Relaxed structures from a DFT study of these cases:
- an O vacancy with added NH near the interface of amorphous Al2O3 on amorphous InGaZnO4
- an O vacancy near the interface of amorphous Al2O3 on amorphous InGaZnO4

They can include metastable forms and reference structures, such as a clean host or a free molecule. Learned potentials proposed many of the starting structures, and made any amorphous part.

A periodic cell (Al52Ga20HIn20NO157Zn20, charge +6), relaxed in r2SCAN:
271
Lattice="11 0 0 0 11 0 0 0 25.6374" pbc="T T T"
O 0.271 9.937 0.21
Ga 8.254 3.682 0.315
O 7.529 9.478 0.274
In 2.545 3.938 0.514
Zn 6.899 0.268 0.602
O 5.656 7.168 0.614
Zn 3.521 0.602 0.685
Ga 5.683 5.293 1.039
In 3.563 7.48 1.034
In 9.415 9.094 0.953
O 9.036 5.22 1.067
In 10.972 6.144 1.117
O 1.407 7.734 1.114
O 5.9 3.201 1.24
O 3.841 5.346 1.414
Zn 10.864 2.944 1.631
O 3.329 9.897 1.614
O 0.42 1.032 1.73
O 3.107 2.226 1.734
O 8.97 2.586 1.683
Zn 1.468 9.666 1.764
O 0.92 4.453 2.204
O 5.857 0.286 2.354
O 9.66 7.524 2.426
O 8.872 10.505 2.501
Ga 5.702 2.103 2.64
O 6.434 5.611 2.796
Zn 8.446 5.848 2.813
Ga 10.4 0.353 3.044
O 4.316 7.759 3.035
O 0.433 9.775 3.431
In 4.265 9.914 3.446
Ga 2.786 2.129 3.508
Zn 8.654 2.81 3.537
O 1.069 6.78 3.672
Zn 4.918 4.774 3.807
Ga 10.736 8.02 3.831
Ga 1.368 4.947 3.939
In 7.408 10.829 3.938
O 4.559 2.757 3.963
O 7.001 1.953 4.079
Zn 2.875 7.212 4.201
In 6.056 7.376 4.173
O 9.378 4.429 4.285
O 2.965 0.473 4.36
O 10.028 1.465 4.463
O 1.62 3.072 4.549
O 3.196 5.288 4.542
O 5.985 9.474 4.533
O 8.022 7.061 4.769
Zn 1.497 10.117 5.03
O 2.989 8.921 5.085
Zn 10.784 3.325 5.413
O 6.185 4.462 5.36
Ga 5.816 2.681 5.569
O 10.648 8.336 5.624
In 8.235 5.223 5.799
O 8.365 10.36 5.798
O 0.811 5.06 5.866
O 5.162 6.91 6.033
Zn 3.539 0.786 6.187
In 2.729 4.244 6.364
In 8.712 8.31 6.441
In 9.89 0.647 6.47
O 4.167 2.531 6.627
Zn 0.333 6.744 6.656
O 0.824 10.829 6.682
O 6.748 1.682 6.799
In 3.961 8.319 6.84
O 10.014 2.674 7.081
O 4.495 10.431 7.123
O 9.437 6.447 7.244
Zn 5.676 5.5 7.289
O 1.819 7.819 7.54
In 6.761 10.725 7.487
O 7.445 4.614 7.603
O 7.183 8.721 7.757
O 1.956 3.017 7.9
Ga 0.984 9.466 7.904
In 8.056 2.691 8.125
O 4.034 4.772 8.065
O 8.639 0.573 8.316
Ga 3.702 2.901 8.565
O 10.313 9.11 8.657
Zn 8.464 5.748 8.839
O 4.314 8.394 8.936
In 0.237 3.159 8.991
Ga 4.102 10.3 8.996
O 6.089 6.18 9.271
O 2.186 9.904 9.28
O 3.78 1.154 9.379
O 9.359 3.991 9.473
Zn 2.385 7.757 9.524
In 6.395 8.246 9.618
O 5.927 10.477 9.607
O 0.322 1.175 9.662
In 9.787 10.863 9.846
O 6.874 2.613 9.877
Ga 4.691 5.316 10.088
O 8.426 7.167 10.204
Ga 10.113 7.939 10.154
Zn 1.998 0.554 10.313
Zn 5.532 1.397 10.415
O 4.19 3.521 10.355
O 0.677 7.091 10.412
O 1.263 3.961 10.661
O 3.283 6.459 10.672
In 8.198 3.474 11.114
O 9.884 9.411 11.33
O 9.135 1.371 11.366
Ga 2.732 3.187 11.487
In 1.472 5.737 11.811
O 5.48 5.851 11.932
Zn 7.454 6.565 11.903
Ga 4.325 7.458 11.94
O 3.412 9.273 11.862
O 2.46 1.441 11.978
O 5.966 8.444 11.989
N 10.121 1.707 12.105
O 5.289 1.104 12.297
O 10.104 2.929 12.321
O 8.259 4.896 12.505
Zn 4.991 10.24 12.464
O 2.814 4.346 12.879
Ga 9.858 8.876 13.08
H 7.739 0.522 13.2
Ga 2.22 8.865 13.249
O 8.309 7.811 13.253
O 0.485 7.946 13.348
Zn 4.564 4.877 13.398
O 3.224 7.159 13.385
O 0.169 5.348 13.489
Ga 1.806 1.078 13.619
O 7.846 1.379 13.642
Ga 5.977 1.886 13.751
O 6.154 3.68 13.841
O 1.245 10.376 13.768
Ga 6.715 8.426 13.905
Al 7.78 4.351 14.087
Al 10.843 3.814 14.211
O 6.219 10.166 14.161
O 0.584 2.25 14.267
O 9.519 9.938 14.544
Al 0.423 6.691 14.619
O 9.183 3.514 14.875
O 3.041 9.067 15.014
In 9.361 0.952 15.105
O 7.417 5.694 15.109
O 4.16 5.597 15.333
Al 3.588 7.383 15.264
O 5.662 7.595 15.27
O 2.272 0.927 15.511
O 5.369 1.466 15.459
O 1.896 6.561 15.519
Al 1.895 10.226 15.634
O 10.107 7.148 15.683
O 3.019 3.287 15.813
Al 6.159 10.901 15.779
O 0.536 4.125 15.938
Al 2.467 4.949 16.011
Al 5.8 5.746 15.959
Al 9.778 8.922 16.02
Al 1.356 2.397 16.06
Al 8.517 6.514 16.288
O 7.816 0.196 16.361
O 8.121 8.313 16.356
O 0.374 9.651 16.399
Al 4.553 2.717 16.503
O 10.546 1.78 16.591
Al 9.733 3.465 16.773
O 5.73 4.079 16.806
O 5.432 9.731 16.843
Al 6.472 8.271 17.014
O 8.864 5.02 17.21
O 3.819 7.634 17.241
O 8.062 2.682 17.336
O 6.701 6.434 17.395
O 2.652 10.313 17.499
Al 7.247 4.178 17.72
O 2.447 5.147 17.775
Al 4.043 9.295 17.831
Al 7.851 1.047 17.922
O 4.208 1.864 17.994
O 1.55 2.431 17.95
Al 0.879 9.569 18.12
Al 2.677 6.803 18.346
Al 2.607 1.014 18.413
O 10.363 3.461 18.523
O 1.366 7.945 18.524
O 10.166 9.072 18.64
O 6.398 0.48 18.692
Al 10.857 1.718 18.719
Al 1.144 4.255 18.673
O 9.313 0.751 18.837
O 6.723 8.488 18.77
O 0.885 0.171 18.887
O 0.116 5.712 18.879
Al 9.447 5.015 19.25
Al 7.188 6.775 19.208
O 8.934 6.796 19.244
Al 10.684 7.403 19.286
O 7.456 4.701 19.375
Al 5.076 1.454 19.569
O 4.457 9.31 19.599
Al 9.425 10.237 19.752
O 3.432 6.674 19.93
Al 6.311 9.926 19.857
O 3.309 0.825 20.028
O 1.898 4.177 20.325
O 5.915 6.346 20.353
O 0.471 1.896 20.459
O 5.961 2.761 20.47
O 7.929 10.155 20.562
Al 4.806 7.715 20.729
Al 0.93 0.167 20.808
Al 6.114 4.585 20.832
O 5.53 0.297 20.944
O 1.984 9.712 20.853
O 9.753 4.693 20.961
O 0.057 7.437 21.01
Al 2.936 5.431 21.077
Al 3.702 10.329 21.058
O 10.393 10.372 21.157
Al 1.299 2.979 21.516
O 6.146 8.748 21.453
O 4.361 4.54 21.657
Al 0.038 5.755 21.847
Al 1.601 8.147 21.783
Al 6.578 1.628 21.857
O 3.594 8.3 21.971
O 1.816 6.273 22.144
O 8.242 2.324 22.243
Al 7.53 9.589 22.19
O 7.163 4.84 22.317
Al 8.835 4.167 22.404
O 2.68 2.451 22.537
O 0.971 0.464 22.59
O 0.444 3.986 22.642
O 3.817 10.898 22.822
Al 10.559 10.228 22.935
Al 4.125 3.362 22.961
O 9.013 9.058 23.035
O 6.968 0.098 23.052
O 9.778 5.899 23.128
O 5.583 2.379 23.156
Al 2.449 0.862 23.343
O 0.732 8.84 23.272
O 5.004 6.451 23.548
Al 4.147 7.935 23.605
Al 6.549 5.754 23.712
Al 9.259 7.431 23.769
Al 5.318 10.846 23.768
Al 8.683 1.712 23.861
O 9.965 0.528 24.223
O 9.286 3.521 24.203
O 7.567 7.138 24.227
O 5.37 9.13 24.236
Al 0.063 3.98 24.332
O 4.051 3.482 24.735
O 2.834 8.07 24.745
O 2.124 0.608 25.009
Al 5.702 2.657 25.044
Al 1.051 8.394 24.988
O 6.648 4.581 25.102
O 7.486 1.952 25.179
O 1.025 5.169 25.204
O 10.278 7.651 25.214
Al 6.542 8.221 25.201
O 5.172 0.826 25.261
O 0.529 2.632 25.377
Al 0.413 0.793 25.5

A periodic cell (Al52Ga20HIn20NO157Zn20, charge +4), relaxed in r2SCAN:
271
Lattice="11 0 0 0 11 0 0 0 25.6374" pbc="T T T"
O 0.288 9.928 0.204
Ga 8.261 3.668 0.3
O 7.546 9.472 0.268
In 2.545 3.931 0.49
Zn 6.899 0.256 0.613
O 5.679 7.168 0.617
Zn 3.523 0.599 0.68
Ga 5.69 5.29 1.038
In 3.582 7.484 1.034
In 9.426 9.09 0.963
O 9.034 5.209 1.051
In 10.968 6.138 1.106
O 1.417 7.721 1.103
O 5.887 3.189 1.235
O 3.842 5.349 1.372
Zn 10.854 2.933 1.62
O 3.33 9.896 1.618
O 0.393 1.02 1.722
O 3.076 2.222 1.719
O 8.954 2.589 1.696
Zn 1.469 9.648 1.773
O 0.897 4.453 2.19
O 5.868 0.278 2.36
O 9.645 7.502 2.43
O 8.868 10.49 2.521
Ga 5.721 2.095 2.644
O 6.438 5.606 2.8
Zn 8.45 5.798 2.819
O 4.332 7.756 3.037
Ga 10.4 0.343 3.062
O 0.423 9.755 3.428
Ga 2.786 2.12 3.501
In 4.256 9.914 3.461
Zn 8.658 2.793 3.561
O 1.073 6.79 3.656
Zn 4.936 4.765 3.827
Ga 10.712 7.998 3.843
O 4.558 2.749 3.944
Ga 1.351 4.953 3.919
In 7.421 10.819 3.983
O 6.999 1.94 4.095
Zn 2.89 7.197 4.209
In 6.064 7.38 4.205
O 9.343 4.443 4.284
O 2.936 0.463 4.35
O 10.013 1.446 4.483
O 1.6 3.068 4.521
O 3.186 5.269 4.492
O 5.977 9.479 4.545
O 8.015 7.08 4.839
O 2.989 8.912 5.079
Zn 1.462 10.059 5.058
Zn 10.774 3.313 5.415
O 6.191 4.445 5.365
Ga 5.803 2.667 5.59
O 10.641 8.324 5.628
O 0.792 5.066 5.836
In 8.226 5.229 5.838
O 8.367 10.354 5.846
O 5.113 6.902 6.031
Zn 3.461 0.773 6.205
In 2.705 4.211 6.315
In 8.738 8.321 6.545
In 9.879 0.643 6.55
O 4.157 2.499 6.593
Zn 0.345 6.745 6.685
O 0.824 10.836 6.687
O 6.75 1.679 6.818
In 3.95 8.338 6.862
O 9.969 2.686 7.064
O 4.456 10.443 7.138
Zn 5.626 5.511 7.335
O 9.453 6.426 7.287
O 1.795 7.875 7.538
O 7.417 4.618 7.632
In 6.749 10.737 7.561
O 1.919 2.93 7.82
O 7.149 8.718 7.802
O 3.945 4.755 7.957
Ga 0.929 9.513 7.971
In 8.027 2.694 8.17
O 8.626 0.574 8.38
Ga 3.655 2.929 8.543
O 10.228 9.15 8.624
Zn 8.472 5.683 8.895
In 0.239 3.118 8.974
O 4.299 8.43 8.954
Ga 4.071 10.339 9.022
O 6.012 6.184 9.251
O 2.159 9.925 9.316
O 3.734 1.195 9.385
O 9.38 3.949 9.489
Zn 2.39 7.761 9.505
O 0.237 1.129 9.615
O 5.892 10.523 9.62
In 6.383 8.235 9.679
O 6.979 2.543 9.979
Ga 10.085 7.934 10.08
In 9.641 10.962 10.08
O 8.412 7.116 10.218
Zn 1.907 0.561 10.35
O 4.219 3.545 10.322
Ga 4.749 5.335 10.256
O 0.648 7.054 10.284
Zn 5.497 1.469 10.423
O 1.336 3.982 10.538
O 3.296 6.51 10.694
In 8.483 3.154 11.204
O 9.94 9.327 11.313
Ga 2.737 3.188 11.466
In 1.445 5.747 11.715
O 8.909 0.98 11.85
Ga 4.33 7.55 11.939
O 5.962 8.534 11.918
O 3.396 9.315 11.882
O 2.374 1.47 11.97
O 5.511 5.928 11.955
Zn 7.543 6.382 11.955
O 5.137 1.19 12.293
O 10.22 2.725 12.334
O 8.185 4.66 12.522
Zn 5 10.304 12.462
N 10.065 1.303 12.677
O 2.817 4.443 12.758
H 7.868 1.467 12.959
Ga 9.868 8.824 13.063
O 8.302 7.745 13.205
O 0.542 7.917 13.298
Ga 2.225 8.896 13.276
O 0.155 5.349 13.4
O 3.336 7.194 13.433
Zn 4.445 5.067 13.465
Ga 1.629 1.151 13.604
Ga 5.686 2.036 13.763
O 7.591 1.982 13.768
Al 10.649 3.736 13.752
Ga 6.732 8.442 13.835
O 1.218 10.397 13.78
O 5.871 3.826 13.999
Al 7.683 4.088 14.11
O 6.23 10.182 14.096
O 0.88 2.658 14.28
O 9.503 9.858 14.517
Al 0.453 6.642 14.565
In 9.372 0.975 14.883
O 9.298 3.631 14.898
O 3.026 9.094 15.03
O 7.432 5.559 15.092
O 5.725 7.596 15.231
Al 3.603 7.414 15.3
O 4.151 5.653 15.431
O 2.193 0.964 15.493
O 5.287 1.441 15.473
O 1.9 6.559 15.502
O 10.124 7.115 15.594
Al 1.872 10.269 15.624
Al 6.183 10.919 15.703
O 3.059 3.326 15.875
Al 5.829 5.674 15.934
Al 9.796 8.884 15.979
Al 1.371 2.478 16.069
Al 2.467 4.974 16.103
O 7.845 0.233 16.24
Al 8.552 6.447 16.186
O 0.665 4.194 16.414
O 8.165 8.247 16.361
O 0.384 9.616 16.396
O 10.566 1.791 16.46
Al 4.562 2.721 16.541
Al 9.829 3.493 16.724
O 5.486 9.744 16.8
O 5.746 4.049 16.852
Al 6.493 8.241 16.961
O 8.893 5.036 17.233
O 3.839 7.698 17.241
O 8.093 2.689 17.273
O 6.68 6.412 17.379
O 2.671 10.338 17.495
Al 7.291 4.166 17.702
Al 7.903 1.047 17.823
Al 4.093 9.353 17.8
O 2.569 5.208 17.853
O 4.221 1.844 18.019
O 1.554 2.374 17.99
Al 0.882 9.552 18.111
Al 2.617 0.998 18.428
Al 2.735 6.859 18.37
O 10.327 3.423 18.55
Al 1.105 4.286 18.467
O 1.386 7.947 18.553
O 10.175 9.047 18.644
O 6.459 0.488 18.663
Al 10.883 1.716 18.728
O 6.734 8.485 18.734
O 9.341 0.73 18.782
O 0.093 5.72 18.838
O 0.888 0.133 18.915
Al 9.453 4.998 19.236
Al 7.196 6.769 19.168
O 8.927 6.784 19.316
Al 10.676 7.389 19.288
O 7.46 4.674 19.369
Al 5.113 1.44 19.552
O 4.491 9.33 19.585
Al 9.45 10.239 19.726
Al 6.35 9.929 19.815
O 3.329 0.804 20.045
O 3.464 6.719 19.959
O 1.859 4.203 20.255
O 5.942 6.347 20.344
O 0.467 1.86 20.486
O 5.968 2.756 20.472
O 7.957 10.15 20.544
Al 4.843 7.72 20.727
Al 0.941 0.141 20.814
Al 6.135 4.583 20.798
O 5.576 0.292 20.929
O 2.001 9.691 20.869
O 9.764 4.681 20.961
Al 2.934 5.413 21.015
O 0.075 7.414 21.012
Al 3.718 10.308 21.054
O 10.397 10.352 21.156
Al 1.311 3.005 21.448
O 6.177 8.745 21.448
O 4.363 4.535 21.627
Al 6.588 1.625 21.835
Al 0.062 5.732 21.828
Al 1.621 8.121 21.771
O 3.635 8.322 21.976
O 1.849 6.259 22.13
O 8.249 2.311 22.23
Al 7.557 9.59 22.166
O 7.17 4.826 22.31
Al 8.84 4.145 22.383
O 2.68 2.444 22.497
O 0.985 0.408 22.608
O 0.474 3.976 22.629
O 3.843 10.907 22.817
Al 4.128 3.35 22.925
Al 10.574 10.2 22.929
O 9.024 9.043 23.034
O 7 0.096 23.053
O 5.59 2.365 23.147
O 9.818 5.881 23.139
Al 2.46 0.864 23.325
O 0.735 8.799 23.271
O 5.022 6.451 23.561
Al 4.168 7.937 23.602
Al 6.562 5.741 23.703
Al 8.674 1.682 23.845
Al 9.282 7.415 23.761
Al 5.342 10.846 23.759
O 9.966 0.512 24.221
O 9.287 3.504 24.186
O 7.588 7.118 24.224
O 5.392 9.129 24.236
Al 0.062 3.981 24.308
O 4.047 3.465 24.707
O 2.856 8.077 24.746
O 2.134 0.625 24.999
Al 5.7 2.65 25.034
Al 1.066 8.382 24.986
O 6.648 4.568 25.097
O 7.49 1.944 25.176
O 1.025 5.164 25.193
O 10.28 7.648 25.222
Al 6.565 8.21 25.191
O 5.182 0.817 25.26
O 0.519 2.631 25.368
Al 0.418 0.788 25.486

A periodic cell (Al52Ga20HIn20NO157Zn20, charge +5, net moment 1 μB), relaxed in r2SCAN:
271
Lattice="11 0 0 0 11 0 0 0 25.6374" pbc="T T T"
O 0.272 9.933 0.21
Ga 8.25 3.676 0.316
O 7.536 9.475 0.266
In 2.542 3.937 0.506
Zn 6.895 0.261 0.607
O 5.665 7.171 0.614
Zn 3.516 0.602 0.684
Ga 5.684 5.295 1.039
In 3.57 7.485 1.032
In 9.417 9.088 0.959
O 9.032 5.216 1.062
In 10.968 6.142 1.11
O 1.408 7.729 1.104
O 5.898 3.194 1.238
O 3.839 5.352 1.386
Zn 10.857 2.938 1.63
O 3.329 9.896 1.615
O 0.404 1.026 1.727
O 3.086 2.225 1.724
O 8.96 2.588 1.694
Zn 1.468 9.656 1.768
O 0.909 4.455 2.194
O 5.867 0.282 2.357
O 9.656 7.513 2.428
O 8.872 10.494 2.511
Ga 5.722 2.099 2.646
O 6.437 5.609 2.795
Zn 8.452 5.821 2.825
O 4.326 7.758 3.033
Ga 10.402 0.344 3.055
O 0.433 9.765 3.43
Ga 2.794 2.127 3.506
In 4.265 9.912 3.451
Zn 8.663 2.8 3.557
O 1.077 6.786 3.659
Zn 4.938 4.766 3.822
Ga 10.73 8.008 3.837
O 4.566 2.755 3.95
Ga 1.365 4.952 3.926
In 7.418 10.82 3.962
O 7.006 1.942 4.092
Zn 2.887 7.206 4.205
In 6.061 7.374 4.188
O 9.367 4.438 4.285
O 2.959 0.469 4.353
O 10.025 1.454 4.473
O 1.615 3.074 4.53
O 3.199 5.28 4.509
O 5.986 9.471 4.534
O 8.021 7.064 4.799
Zn 1.489 10.094 5.042
O 2.996 8.917 5.083
Zn 10.791 3.323 5.416
O 6.204 4.453 5.36
Ga 5.824 2.675 5.585
O 10.645 8.329 5.624
O 0.812 5.068 5.849
In 8.24 5.223 5.825
O 8.37 10.359 5.823
O 5.141 6.904 6.033
Zn 3.516 0.781 6.194
In 2.732 4.238 6.336
In 9.89 0.65 6.511
In 8.723 8.313 6.485
O 4.177 2.517 6.601
Zn 0.344 6.748 6.672
O 0.828 10.834 6.679
O 6.762 1.688 6.82
In 3.963 8.33 6.853
O 9.995 2.686 7.067
O 4.493 10.437 7.125
Zn 5.661 5.515 7.325
O 9.45 6.441 7.266
O 1.81 7.85 7.54
In 6.771 10.736 7.53
O 7.437 4.62 7.625
O 1.954 2.966 7.841
O 7.172 8.72 7.779
Ga 0.966 9.497 7.938
O 3.995 4.765 8.002
In 8.052 2.699 8.164
O 8.648 0.578 8.349
Ga 3.694 2.922 8.545
O 10.285 9.153 8.658
Zn 8.476 5.72 8.873
O 4.316 8.415 8.945
In 0.261 3.142 8.967
Ga 4.106 10.325 9.004
O 6.056 6.187 9.269
O 2.193 9.919 9.288
O 3.783 1.182 9.369
O 9.406 3.989 9.471
Zn 2.395 7.76 9.516
O 0.308 1.161 9.622
O 5.925 10.504 9.614
In 6.396 8.25 9.653
O 6.987 2.579 9.969
In 9.74 10.925 9.963
Ga 10.109 7.944 10.12
Ga 4.738 5.327 10.195
O 8.426 7.15 10.208
Zn 1.978 0.565 10.309
O 4.227 3.531 10.335
Zn 5.537 1.46 10.417
O 0.669 7.074 10.354
O 1.328 3.964 10.586
O 3.291 6.478 10.682
In 8.463 3.286 11.18
O 9.907 9.369 11.327
Ga 2.753 3.179 11.474
O 9.091 1.167 11.636
In 1.456 5.723 11.76
Zn 7.497 6.473 11.908
Ga 4.315 7.506 11.94
O 5.952 8.49 11.944
O 3.389 9.292 11.875
O 2.454 1.438 11.955
O 5.491 5.894 11.955
O 5.199 1.152 12.288
O 10.188 2.847 12.45
O 8.206 4.781 12.5
Zn 4.984 10.274 12.453
N 10.06 1.518 12.555
O 2.828 4.386 12.818
H 7.834 1.062 12.899
Ga 9.842 8.847 13.071
O 8.287 7.778 13.23
O 0.494 7.945 13.339
Ga 2.214 8.87 13.27
Zn 4.52 4.955 13.435
O 0.163 5.356 13.441
O 3.265 7.176 13.409
Ga 1.832 1.081 13.618
O 7.682 1.584 13.707
Ga 5.826 1.948 13.759
O 1.244 10.39 13.787
O 6.028 3.739 13.937
Ga 6.699 8.429 13.862
Al 10.809 3.788 14.092
Al 7.733 4.269 14.092
O 6.17 10.152 14.137
O 0.848 2.43 14.249
O 9.505 9.909 14.527
Al 0.425 6.669 14.594
O 9.197 3.533 14.886
In 9.322 0.959 14.974
O 3.033 9.072 15.033
O 7.42 5.652 15.106
Al 3.589 7.391 15.28
O 5.68 7.59 15.261
O 4.144 5.616 15.373
O 2.284 0.92 15.542
O 5.311 1.454 15.473
O 1.888 6.573 15.512
O 10.104 7.137 15.644
Al 1.882 10.233 15.641
Al 6.145 10.903 15.738
O 3.029 3.311 15.842
Al 1.372 2.424 16.029
O 0.525 4.163 15.961
Al 2.426 4.956 16.023
Al 5.804 5.724 15.953
Al 9.781 8.911 15.994
O 7.805 0.208 16.302
Al 8.525 6.494 16.253
O 8.138 8.295 16.368
O 0.371 9.63 16.404
O 10.546 1.774 16.483
Al 4.548 2.728 16.521
Al 9.767 3.477 16.721
O 5.729 4.074 16.833
O 5.442 9.734 16.833
Al 6.479 8.265 16.992
O 8.873 5.027 17.221
O 3.817 7.643 17.248
O 8.072 2.684 17.312
O 6.693 6.43 17.391
O 2.65 10.303 17.517
Al 7.263 4.17 17.71
O 2.438 5.158 17.788
Al 4.055 9.302 17.821
Al 7.86 1.043 17.868
O 1.536 2.421 17.942
O 4.202 1.867 18.009
Al 0.875 9.557 18.122
Al 2.68 6.809 18.348
Al 2.602 1.01 18.401
O 10.36 3.448 18.502
O 1.361 7.934 18.539
O 6.415 0.486 18.682
Al 10.86 1.714 18.702
Al 1.131 4.251 18.657
O 10.168 9.062 18.658
O 9.318 0.743 18.8
O 6.722 8.489 18.758
O 0.877 0.163 18.887
O 0.106 5.704 18.894
Al 9.438 5.005 19.238
Al 7.186 6.775 19.19
O 8.926 6.789 19.272
Al 10.673 7.396 19.296
O 7.454 4.687 19.372
Al 5.081 1.451 19.559
O 4.462 9.312 19.596
Al 9.426 10.245 19.74
Al 6.318 9.93 19.838
O 3.438 6.674 19.931
O 3.3 0.819 20.027
O 1.896 4.172 20.316
O 5.92 6.345 20.347
O 0.465 1.892 20.453
O 5.956 2.758 20.474
O 7.932 10.161 20.555
Al 4.812 7.715 20.72
Al 0.931 0.164 20.798
Al 6.12 4.583 20.818
O 5.532 0.294 20.935
O 1.983 9.705 20.855
O 9.751 4.677 20.955
O 0.052 7.432 21.02
Al 3.701 10.326 21.048
Al 2.937 5.424 21.065
O 10.388 10.38 21.153
O 6.151 8.745 21.448
Al 1.299 2.974 21.504
O 4.362 4.539 21.654
Al 6.576 1.623 21.848
Al 0.037 5.744 21.837
Al 1.602 8.139 21.779
O 3.599 8.295 21.968
O 1.817 6.264 22.137
O 8.239 2.316 22.239
Al 7.534 9.588 22.178
O 7.162 4.833 22.314
Al 8.832 4.157 22.395
O 2.681 2.447 22.529
O 0.973 0.459 22.585
O 0.445 3.977 22.638
O 3.82 10.894 22.817
Al 10.561 10.225 22.927
O 6.971 0.094 23.047
Al 4.127 3.356 22.952
O 9.014 9.053 23.027
O 9.782 5.89 23.125
O 5.583 2.369 23.155
Al 2.45 0.858 23.337
O 0.733 8.837 23.27
O 5.006 6.449 23.556
Al 4.151 7.934 23.6
Al 6.55 5.748 23.709
Al 9.263 7.426 23.761
Al 5.32 10.844 23.763
Al 8.678 1.703 23.857
O 9.964 0.523 24.219
O 9.281 3.514 24.198
O 7.571 7.132 24.221
O 5.374 9.128 24.233
Al 0.057 3.976 24.326
O 4.048 3.473 24.728
O 2.838 8.074 24.741
O 2.121 0.606 25.003
Al 5.698 2.65 25.044
Al 1.053 8.393 24.985
O 6.645 4.576 25.1
O 7.485 1.945 25.179
O 1.02 5.165 25.196
O 10.276 7.65 25.21
Al 6.548 8.218 25.194
O 5.171 0.819 25.26
O 0.52 2.628 25.374
Al 0.41 0.789 25.498
